DFT results

- Fe3Ni2Pd3 (Cmmm, orthorhombic): LAK (remark: doubtful: it includes the strain energy of another functional's geometry) mixing energy relative to Fe3Pd5 and Fe3Ni5 in the Cmmm structure 32.32 meV atom⁻¹